DFT results

Y$_{2}$ON in C2/c by r²SCAN → elastic constant (C46) -1.1 GPa
C$_{10}$H$_{13}$AgO$_{2}$S$_{2}$ in P-1 by r2SCAN+rVV10 → elastic constant (C24) -1.0 GPa, elastic constant (C25) 0.4 GPa, elastic constant (C26) 0.9 GPa, elastic constant (C34) 8.3 GPa, elastic constant (C35) -0.8 GPa, elastic constant (C36) -0.6 GPa
CsCeS$_{2}$F in P2$_{1}$/m by r2SCAN+rVV10 → elastic constant (C46) 2.8 GPa
calcium gallium germanide CaGa$_{3}$Ge in Cm by r²SCAN → elastic constant (C44) 39.0 GPa, elastic constant (C55) 26.2 GPa, elastic constant (C66) 24.7 GPa, elastic constant (C15) -7.7 GPa, elastic constant (C25) -2.4 GPa, elastic constant (C35) -16.3 GPa
Dy(IO$_{3}$)$_{3}$·2H$_{2}$O in P-1 by r2SCAN+rVV10 → elastic constant (C24) 3.5 GPa, elastic constant (C25) 1.0 GPa, elastic constant (C26) 3.0 GPa, elastic constant (C34) -8.8 GPa, elastic constant (C35) 5.5 GPa, elastic constant (C36) -4.2 GPa
Sr-La-Mg compound SrLaMg$_{4}$ in F-43m by r²SCAN → elastic constant (C11) 53.9 GPa, elastic constant (C12) 21.6 GPa, elastic constant (C44) 24.6 GPa
NaIn(IO$_{3}$)$_{4}$ in P2$_{1}$/c by r2SCAN+rVV10 → elastic constant (C11) 110 GPa, elastic constant (C12) 19.7 GPa, elastic constant (C13) 26.4 GPa, elastic constant (C22) 52.8 GPa, elastic constant (C23) 36.1 GPa, elastic constant (C33) 56.0 GPa
potassium strontium thorium sulfide K$_{2}$SrThS$_{4}$ in P2/m by r2SCAN+rVV10 → elastic constant (C46) 7.2 GPa
Y-Rh-In compound Y$_{2}$Rh$_{2}$In in C2/c by r²SCAN → elastic constant (C44) 27.1 GPa, elastic constant (C55) 27.9 GPa, elastic constant (C66) 37.5 GPa, elastic constant (C15) -12.0 GPa, elastic constant (C25) 4.5 GPa, elastic constant (C35) 6.2 GPa
zirconium copper germanide Zr$_{3}$Cu$_{4}$Ge$_{2}$ in P-62m by r²SCAN → elastic constant (C11) 228 GPa, elastic constant (C12) 87.2 GPa, elastic constant (C13) 114 GPa, elastic constant (C33) 226 GPa, elastic constant (C44) 109 GPa
KLa5V2O13 in C2/m by r²SCAN → elastic constant (C44) 35.0 GPa, elastic constant (C55) 33.6 GPa, elastic constant (C66) 29.9 GPa, elastic constant (C15) 8.9 GPa, elastic constant (C25) 2.5 GPa, elastic constant (C35) -0.4 GPa
bismuth copper selenide BiCuSe$_{2}$ in Pnma by r2SCAN+rVV10 → elastic constant (C44) 24.1 GPa, elastic constant (C55) 17.4 GPa, elastic constant (C66) 21.5 GPa